DFT results

Formula	Space group	Case	Method	Remark	Result
β-gallia	C2/m, no. 12	C_O, O site with 4 Ga ligands, mean bond length 2.01 Å, net spin moment 1 μB when the charge is -1 and 0 μB when it is -2, metastable geometry at charge -1	DD-r2SCAN	-	total mass-weighted distortion ΔQ (-1/-2) 2.26 amu^½ Å; maximum displacement of any atom between the q = -1 and q = -2 geometries 0.13 Å
2H-aluminium nitride	-	C_N, total magnetic moment 1 μB for q = +4 and 0 μB for q = +3	r2SCAN	it has rearranged away from the named sites; one charge is never the lowest (negative U); the spin is unsure; an unsure charge correction; one charge would lose its carrier to a band	total mass-weighted distortion ΔQ (+4/+3) 2.67 amu^½ Å; maximum displacement of any atom between the q = +4 and q = +3 geometries 0.37 Å
polar orthorhombic hafnium dioxide	Pca2_1, no. 29	Ti_Hf, total magnetic moment 1 μB for q = -1 and 2 μB for q = -2	HSE06	-	total mass-weighted distortion ΔQ (-1/-2) 1.43 amu^½ Å; maximum displacement of any atom between the q = -1 and q = -2 geometries 0.12 Å
diamond cubic elemental silicon	-	Au_Si-Te_Si pair, total magnetic moment 1 μB for q = 0 and 0 μB for q = -1	HISS	-	total mass-weighted distortion ΔQ (0/-1) 2.29 amu^½ Å; maximum displacement of any atom between the q = 0 and q = -1 geometries 0.11 Å